## MoWSe3Te, sheet
DFT (PBE) results
CBM effective mass: 0.46 m0